At the r2SCAN meta-GGA level, a (10$\bar{1}$0) slab of titanium zinc nitride Ti$_3$ZnN in P6$_3$/mmc (19.6 Å film) shows a mean nearest-neighbour distance of 2.202 angstrom, a distance between the top and bottom atomic planes of the slab of 18.02 angstrom and a minimum interatomic distance of 2.031 angstrom.
At the r2SCAN meta-GGA level, a (311) slab of copper germanide Cu$_3$Ge in Pm$\bar{3}$m (11.0 Å film) shows a mean nearest-neighbour distance of 2.483 angstrom, a distance between the top and bottom atomic planes of the slab of 9.828 angstrom and a minimum interatomic distance of 2.405 angstrom.
At the r2SCAN meta-GGA level, a (100) slab of Mo-Co-Ga compound MoCoGa in I4mm (11.0 Å film) shows a mean nearest-neighbour distance of 2.461 angstrom, a distance between the top and bottom atomic planes of the slab of 9.838 angstrom and a minimum interatomic distance of 2.427 angstrom.
At the HSE06 hybrid DFT level, the (100) surface of Cd4HgS4Te in Imm2 (6.4 Å film) shows a mean nearest-neighbour distance of 2.528 angstrom, a distance between the top and bottom atomic planes of the slab of 5.017 angstrom and a minimum interatomic distance of 2.474 angstrom.
According to r2SCAN meta-GGA, a (100) slab of barium zinc germanide BaZnGe$_3$ in I4mm (7.1 Å film) has a mean nearest-neighbour distance of 2.750 angstrom, a distance between the top and bottom atomic planes of the slab of 4.734 angstrom and a minimum interatomic distance of 2.536 angstrom.
According to r2SCAN meta-GGA, a (110) slab of Mg-Sc-Ir compound MgSc$_3$Ir$_2$ in P4/mmm (6.6 Å film) has a mean nearest-neighbour distance of 2.738 angstrom, a distance between the top and bottom atomic planes of the slab of 4.762 angstrom and a minimum interatomic distance of 2.629 angstrom.
According to DFT (PBEsol), a (110)-oriented slab of manganese bismuth oxide MnBiO$_4$ (about 8 Å thick (on the ordered crystal's own axes), with S for the outermost O) has a mean nearest-neighbour distance of 1.895 angstrom, an out-of-plane distance between the outermost atoms of 7.795 angstrom and a first-neighbor distance from a substitutional site to the film's host atoms of 2.064 angstrom.
At the r2SCAN meta-GGA level, a (110) slab of La$_2$AuP$_2$O in C2/m (11.9 Å film) shows a mean nearest-neighbour distance of 2.347 angstrom, a distance between the top and bottom atomic planes of the slab of 10.71 angstrom and a minimum interatomic distance of 2.181 angstrom.
According to r2SCAN meta-GGA, a (101) slab of niobium nickel phosphide Nb$_4$NiP in P4/mcc (3.8 Å film) has a mean nearest-neighbour distance of 2.498 angstrom, a distance between the top and bottom atomic planes of the slab of 2.657 angstrom and a minimum interatomic distance of 2.379 angstrom.
According to r2SCAN meta-GGA, a (11$\bar{2}$0) slab of niobium gallium carbide Nb$_2$GaC in R$\bar{3}$m (9.4 Å film) has a mean nearest-neighbour distance of 2.295 angstrom, a distance between the top and bottom atomic planes of the slab of 7.838 angstrom and a minimum interatomic distance of 2.091 angstrom.
According to DFT (PBEsol), a (0001)-oriented slab of Ca-Y compound CaY$_3$ (about 11 Å thick ({0001} on the underlying hexagonal axes), with Mg for the outermost Ca) has a mean nearest-neighbour distance of 3.369 angstrom, an out-of-plane distance between the outermost atoms of 8.409 angstrom and a first-neighbor distance from a substitutional site to the film's host atoms of 3.290 angstrom.
According to r2SCAN meta-GGA, a (100) slab of Cs$_2$AsF$_5$ in I4mm (6.6 Å film) has a mean nearest-neighbour distance of 2.193 angstrom, a distance between the top and bottom atomic planes of the slab of 5.765 angstrom and a minimum interatomic distance of 1.785 angstrom.
According to DFT (PBEsol), a (100)-oriented slab of Y$_5$P$_4$S (about 9 Å thick ({310} on the underlying cubic axes), with In for the outermost Y) has a mean nearest-neighbour distance of 2.724 angstrom, an out-of-plane distance between the outermost atoms of 8.115 angstrom and a first-neighbor distance from a substitutional site to the film's host atoms of 2.676 angstrom.
According to r2SCAN meta-GGA, the (001) surface of Ca2AgN in Cmcm (7.3 Å film) has a mean nearest-neighbour distance of 2.478 angstrom, a distance between the top and bottom atomic planes of the slab of 5.003 angstrom and a minimum interatomic distance of 2.362 angstrom.
According to DFT (PBEsol), a (110)-oriented slab of Pd-In compound Pd$_8$In (about 12 Å thick ({100} on the underlying cubic axes), with Cu for the outermost Pd) has a mean nearest-neighbour distance of 2.628 angstrom, an out-of-plane distance between the outermost atoms of 9.437 angstrom and a first-neighbor distance from a substitutional site to the film's host atoms of 2.547 angstrom.
At the r2SCAN meta-GGA level, the (11-20) surface of BaCaAs2 in P-6m2 (7.1 Å film) shows a mean nearest-neighbour distance of 2.853 angstrom, a distance between the top and bottom atomic planes of the slab of 4.968 angstrom and a minimum interatomic distance of 2.471 angstrom.
According to r2SCAN meta-GGA, the (100) surface of Cr3Rh4 in I4/mmm (6.6 Å film) (remark: doubtful: the cells may be in different spin or electronic states, so their differences needn't come from the stated change) has a mean nearest-neighbour distance of 2.509 angstrom and a minimum interatomic distance of 2.452 angstrom.
At the r2SCAN meta-GGA level, the (010) surface of B3NPAs in Cm (8.9 Å film) shows a mean nearest-neighbour distance of 1.710 angstrom, a distance between the top and bottom atomic planes of the slab of 7.990 angstrom and a minimum interatomic distance of 1.434 angstrom.
According to r2SCAN meta-GGA, a (110) slab of Ba-Ag-Sn compound Ba$_3$Ag$_4$Sn$_2$ in C2/m (8.9 Å film) has a mean nearest-neighbour distance of 2.963 angstrom, a distance between the top and bottom atomic planes of the slab of 8.288 angstrom and a minimum interatomic distance of 2.727 angstrom.
At the DFT (PBEsol) level, a (0001) slab of iron rhodium silicide FeRh$_4$Si$_2$ in R$\bar{3}$m (13.3 Å film) shows a mean nearest-neighbour distance of 2.425 angstrom, a distance between the top and bottom atomic planes of the slab of 11.43 angstrom and a minimum interatomic distance of 2.394 angstrom.
According to HSE06 hybrid DFT, a (100) slab of Al$_2$BP$_3$ in Imm2 (3.6 Å film) has a mean nearest-neighbour distance of 2.031 angstrom, a distance between the top and bottom atomic planes of the slab of 2.059 angstrom and a minimum interatomic distance of 1.883 angstrom.
At the r2SCAN meta-GGA level, a (100) slab of La-Pd-Sn compound La$_2$Pd$_2$Sn in P4/mbm (15.6 Å film) shows a mean nearest-neighbour distance of 2.907 angstrom, a distance between the top and bottom atomic planes of the slab of 14.25 angstrom and a minimum interatomic distance of 2.786 angstrom.
According to HSE06+D3, a two-dimensional crystal of InAlS$_2$Se in Cmc2$_1$ (1 layer) has a mean nearest-neighbour distance of 2.332 angstrom, an out-of-plane distance between the outermost atoms of 7.394 angstrom, a cell parameter a of 3.833 angstrom and a lattice constant b of 6.184 angstrom.
According to DFT (PBEsol), a (10$\bar{1}$0)-oriented slab of Cu-Al compound Cu$_5$Al (about 8 Å thick ({11-20} on the underlying hexagonal axes), with Co for the outermost Cu) has a mean nearest-neighbour distance of 2.386 angstrom, an out-of-plane distance between the outermost atoms of 6.084 angstrom and a first-neighbor distance from a substitutional site to the film's host atoms of 2.354 angstrom.